First-principles data

hexagonal LaZnGa4 [P6/mmm] / DFT (r2SCAN) / field gradient Vzz (La) -1.74 ×10²¹ V/m² / field gradient's asymmetry (La) 0.00 / quadrupole coupling size (La) 8.68 MHz / highest NQR line (La) 1.86 MHz / field gradient Vzz (Zn) -1.37 ×10²¹ V/m² / field gradient's asymmetry (Zn) 0.00
hexagonal Zr5Sb3S [P63/mcm] / DFT (r2SCAN) / field gradient Vzz (Sb) 14.9 ×10²¹ V/m² / field gradient's asymmetry (Sb) 0.22 / quadrupole coupling size (Sb) 195 MHz / highest NQR line (Sb) 57.9 MHz / field gradient Vzz (S) -2.74 ×10²¹ V/m² / field gradient's asymmetry (S) 0.00